Simulation summary

At the r2SCAN level, Gd4 Te7 (P-4m2, No. 115) shows a r2SCAN saturation magnetization μ_0M_s of 0.95 T. At the r2SCAN level, CaFeC (P4/nmm) shows a r2SCAN saturation magnetization μ_0M_s of 0.00 T. According to r2SCAN, Co4 Fe5 (I4/mmm, No. 139) has a r2SCAN saturation magnetization μ_0M_s of 2.42 T, a self-consistent r2SCAN anisotropy field of 0.4 T, a (BH)max upper limit (r2SCAN, self-consistent) of 579 kJ/m³ and a dimensionless magnetic hardness calculated self-consistently with r²SCAN of 0.27. According to r2SCAN, MnNi6As (P4/mmm) has a r2SCAN saturation magnetization μ_0M_s of 0.91 T, a self-consistent r2SCAN anisotropy field of -0.5 T, a (BH)max upper limit (r2SCAN, self-consistent) of 0 kJ/m³ and a dimensionless magnetic hardness calculated self-consistently with r²SCAN of 0.00. According to r2SCAN, iron digermanide (I4/mcm, No. 140) has a r2SCAN saturation magnetization μ_0M_s of 0.00 T. According to r2SCAN, Co2B (I4/mcm) has a r2SCAN saturation magnetization μ_0M_s of 1.23 T, a self-consistent r2SCAN anisotropy field of -4.2 T, a (BH)max upper limit (r2SCAN, self-consistent) of 0 kJ/m³ and a dimensionless magnetic hardness calculated self-consistently with r²SCAN of 0.00. According to r2SCAN, Co1 Fe3 (P4/mmm, No. 123) has a r2SCAN saturation magnetization μ_0M_s of 2.49 T. According to r2SCAN, Ge1 Mn7 N2 (P4/mmm, No. 123) has a r2SCAN saturation magnetization μ_0M_s of 0.24 T, a self-consistent r2SCAN anisotropy field of -8.3 T, a (BH)max upper limit (r2SCAN, self-consistent) of 0 kJ/m³ and a dimensionless magnetic hardness calculated self-consistently with r²SCAN of 0.00. According to r2SCAN, NiAs-type iron monoantimonide has a r2SCAN saturation magnetization μ_0M_s of 0.00 T. According to r2SCAN, B1 Fe6 Ga2 (P-3m1, No. 164) has a r2SCAN saturation magnetization μ_0M_s of 1.59 T, a self-consistent r2SCAN anisotropy field of 0.8 T, a (BH)max upper limit (r2SCAN, self-consistent) of 505 kJ/m³ and a dimensionless magnetic hardness calculated self-consistently with r²SCAN of 0.51. At the r2SCAN level, Fe9 La1 Si4 (I4/mcm, No. 140) shows a r2SCAN saturation magnetization μ_0M_s of 1.34 T, a self-consistent r2SCAN anisotropy field of -1.9 T, a (BH)max upper limit (r2SCAN, self-consistent) of 0 kJ/m³ and a dimensionless magnetic hardness calculated self-consistently with r²SCAN of 0.00. According to r2SCAN, Fe4 Mn1 Si2 V1 (R-3m, No. 166) has a r2SCAN saturation magnetization μ_0M_s of 0.54 T. At the r2SCAN level, Co1 Fe6 Ge1 (R-3m, No. 166) shows a r2SCAN saturation magnetization μ_0M_s of 2.19 T, a self-consistent r2SCAN anisotropy field of 0.8 T, a (BH)max upper limit (r2SCAN, self-consistent) of 896 kJ/m³ and a dimensionless magnetic hardness calculated self-consistently with r²SCAN of 0.44. At the r2SCAN level, ZnRhF6 (R-3) shows a r2SCAN saturation magnetization μ_0M_s of 0.12 T. According to r2SCAN, ThCr2Si2-type KNi<sub>2</sub>Se<sub>2</sub> has a r2SCAN saturation magnetization μ_0M_s of 0.27 T, a self-consistent r2SCAN anisotropy field of 9.4 T, a (BH)max upper limit (r2SCAN, self-consistent) of 15 kJ/m³ and a dimensionless magnetic hardness calculated self-consistently with r²SCAN of 4.14. According to r2SCAN, Mn3 Pd5 (Cmmm, No. 65) has a r2SCAN saturation magnetization μ_0M_s of 0.41 T and a (BH)max upper limit (r2SCAN, self-consistent) of 33 kJ/m³.